Computed values

La4As2TeS (#74) | r2SCAN+rVV10 | electric field gradient Vzz at Te: 2.11 ×10²¹ V/m² | tellurium electric field gradient (EFG) asymmetry parameter: 0.75 | electric field gradient Vzz at S: 0.48 ×10²¹ V/m² | sulfur electric field gradient (EFG) asymmetry parameter: 0.56 | S quadrupolar coupling constant CQ (absolute value): 0.810 MHz | highest pure quadrupole resonance frequency of sulfur: 0.425 MHz
Pd3Ni4W (#139) | r2SCAN meta-GGA | shortest Ni–Pd bond length: 2.55 Å | shortest W–Ni bond length: 2.55 Å
Ga2Y5Sb2 (#64) | r2SCAN+rVV10 | nearest-neighbour Ga–Ga distance: 2.77 Å | shortest Y–Ga bond length: 3.05 Å | shortest Y–Sb bond length: 3.13 Å
NbAgZn6 (P4/mmm) | r2SCAN meta-GGA | rigidity modulus: 44.4 GPa | E-modulus: 118 GPa | Poisson ratio (ν): 0.33 | crystallographic density Dx: 8.27 g/cm³ | bulk modulus: 116 GPa | universal anisotropy index (5G_V/GR + KV/KR − 6): 1.3
C3H7N5O6 (P-1) | r2SCAN+rVV10 | energy offset between the first and second valence bands: 0.00 eV
Pd6Y2Sb3 (#189) | r2SCAN meta-GGA | unscreened Drude plasma energy: 2.91 eV | lowest plasmon energy: 12.75 eV | −ε1/ε2 at 633 nm: 0.13 | percentage of solar radiation absorbed by an opaque slab: 42 % | visible transmittance T_vis at a film thickness of 10 nm: 28 % | width of the hyperbolic frequency range: 0.00 eV
InCd2RbCl6 (#15) | r2SCAN+rVV10 | E_f: -1.47 eV per atom
W2NCl9 (#14) | r2SCAN+rVV10 | energy above the convex hull: 1 meV/atom | cohesive energy per atom: 3.85 eV per atom | crystallographic density Dx: 3.93 g/cm³ | formation energy with SOC: -1.060 eV per atom